Simulation summary

1. amorphous SiO₂ with 4.1 OH/nm², reaction [CH3O3S]* + Hf(NMe2)4 → NMe2* + [CH3O3S]Hf(NMe2)3 (Hf(NMe2)4 = tetrakis(dimethylamido)hafnium) at a full inhibitor layer of methanesulfonic acid (bound by MeSO3H + OH* → CH3SO3* + H2O; 3.4 per nm²), less one molecule per cell,, 1.45 nm² cell, gas at 10 Pa: transition-state theory on rev-vdW-DF2//r2SCAN+rVV10 (remark: not checked against measurements; a higher saddle may lie on the way; an unconfirmed saddle; one patch of a glass that a learned potential made; the slab has a lower form; with estimated vibrations) log10 of the rate constant from the adsorbed state in s⁻¹ at 250 °C 11.0